Calculated properties

Formula & Space group & System & Method & Result & observed \\
\hline
rhombohedral Ge$_{2}$H$_{3}$Br$_{2}$ & No. 146 & - & r²SCAN+D4 & average volume per atom 23 Å³/atom & - \\
monoclinic PtTcF$_{8}$ & No. 5 & - & r²SCAN & density ρ 5.67 g/cm3; cohesive energy per atom 3.81 eV per atom & - \\
cubic Ba$_{2}$BiAcO$_{6}$ & No. 216 & - & r²SCAN & calculated minimum direct band gap 3.34 eV & - \\
orthorhombic LaAuGa$_{2}$ & No. 63 & treated as non-magnetic & r²SCAN+rVV10 & density ρ 9.56 g/cm3; cohesive energy per atom 4.27 eV per atom; N(E$_{F}$) 0.24 per eV per atom & - \\
monoclinic LiTa$_{2}$WAu$_{2}$ & No. 12 & - & r²SCAN & density ρ 15.77 g/cm3; energy above the convex hull of competing phases 109 meV atom⁻¹; cohesive energy per atom 5.54 eV per atom; N(E$_{F}$) 0.60 per eV per atom & - \\
triclinic GeS$_{2}$Br$_{6}$F$_{6}$ & No. 2 & - & r²SCAN+D4 & average volume per atom 25 Å³/atom & - \\
tetragonal Li$_{3}$AlP$_{2}$ & No. 122 & - & r²SCAN & density ρ 1.89 g/cm3; energy above the convex hull of competing phases 9 meV atom⁻¹; cohesive energy per atom 3.37 eV per atom & Li3AlP2 (orthorhombic CaF2 superstructure, Ibca): density 1.9 g/cm³ (pycnometry) \\
A15 Nb$_{3}$Te & - & - & r²SCAN & heat of formation -0.2 eV per atom & - \\